Simulation summary

crystal; functional; binding energy [eV]; memory window [V]; log10 of the retention time in s; log10 of the erase time in s
lone Nb in HfO2, 5 nm on 3.8 nm of SiO2; VASP (HSE06 single points, Freysoldt); 0.000; 2.65; 11; -0.816